Simulation summary

optB88-vdW//r²SCAN+rVV10 predicts that tetrakis(ethylmethylamido)hafnium adsorbed on pristine C54-TiSi<sub>2</sub>(001) (1.57 nm² cell) (remark: not checked against measurements; includes a rearrangement of the surface; the slab has a lower form) has a molecular adsorption energy (negative if bound) of -3.18 eV. PBEsol ΔSCF on r²SCAN geometries gives the C-F pair (C<sub>Si</sub>–F<sub>C</sub>) in 4H-SiC (4H polytype, charge +3, on the Si site with 4 C at 1.88 to 1.89 Å and the C site with 4 Si at 1.88 to 1.90 Å, atom: F with 3 Si at 1.93 to 2.30 Å, part of the defect) (remark: such values missed their lab check, which had only other elements) a core-level F 1s binding-energy shift (relative to F on C's site at charge +1) of 0.80 eV. HSE06 on r²SCAN+rVV10 geometries gives HfO<sub>2</sub>:Al,Y (antipolar Pbca, Al = 6.25% of cations, Y = 6.25% of cations, compensating V_O = 3.12% of O sites) (stress-free, one quasi-random Hf28Al2Y2O62 cell) (remark: not checked against measurements; the polar phase is strongly distorted) a highest filled level relative to the polar Pca21 phase's (aligned at the anions) of -0.08 eV and a lowest empty level relative to the polar Pca21 phase's (aligned at the anions) of -0.15 eV. transition-state theory on optB88-vdW//r²SCAN+rVV10 gives tetrakis(dimethylamido)titanium adsorbed on a full inhibitor layer of butanethiol (bound by BuSH → C4H9S* + ½ H2; 5.7 per nm²), less one molecule per cell, on bare (0001) face of ruthenium (1.57 nm² cell, gas at 10 Pa) (remark: not checked against measurements; with estimated vibrations) a log10 of the equilibrium fractional coverage by the intact molecule, ignoring reactions (250 °C) of -7.4. harmonic transition-state theory on rev-vdW-DF2 predicts that the surface reaction C5H5* + O* → cyclo[CCHCHCHCH]* + OH* over Mo(321) (remark: this method missed its lab check on barriers) has a log10 of the forward rate constant in s⁻¹ (200 °C, per site at unit coverages) of 1.3, a log10 of the forward rate constant in s⁻¹ (300 °C, per site at unit coverages) of 3.3, a log10 of the forward rate constant in s⁻¹ (400 °C, per site at unit coverages) of 4.7 and a log10 of the backward rate constant in s⁻¹ (300 °C, per site at unit coverages) of 7.8. harmonic transition-state theory on optB88-vdW//rev-vdW-DF2 gives *Nb(CH<sub>3</sub>)<sub>2</sub>Cl → *Nb(CH<sub>3</sub>)<sub>2</sub> + *Cl on NbSi<sub>2</sub>(10-12) (Si-terminated) (remark: the same calculation in rev-vdW-DF2 missed its lab check on barriers; the surface itself rearranges) a log10 of the forward rate constant in s⁻¹ (200 °C) of 6.4, a log10 of the forward rate constant in s⁻¹ (300 °C) of 7.7 and a log10 of the forward rate constant in s⁻¹ (400 °C) of 8.6. ωB97M-V//ωB97X-D3(BJ) predicts that gaseous PtF (name: platinum monofluoride) (remark: not checked against measurements; includes a large, rough spin-orbit shift; a ground state's spin is unsure) has an adiabatic ionization energy of 9.87 eV. RPBE//rev-vdW-DF2 gives BH<sub>2</sub>Cl* → BH<sub>2</sub>* + Cl* on Rh(211) (remark: not checked against measurements) a reaction energy (each species adsorbed separately) of -0.79 eV.